First-principles data

CdZr₆N₄ (Cmcm) by r2SCAN+rVV10 => average volume per atom 14.7 Å3/atom